Compound; System; Method; Remark; Result
alpha-quartz silicon dioxide; Au atom occupying a Si lattice site (AuSi), net spin 1 μB at charge 0 and 0 μB at charge -1; HISS; such values missed their lab check; "FWHM at 0 K of the luminescence from electron capture by a centre of charge 0 0.57 eV; emission bandwidth at 0 K for hole capture by a center of charge -1 0.56 eV"
interstitial fluorine in amorphous InGaZnO₄ quenched at 3 K/ps; at a site where it rests at charge -1 as a fluoride ion, with F bonded to Zn at 2.01 Å, In at 2.10 Å, Zn at 2.44 Å, Fermi level at the conduction band minimum, against ½F2; HSE06 (relaxed in HSE06); "a learned potential made the glass; not checked against measurements; one site in one model"; E_f (q = -1) -3.14 eV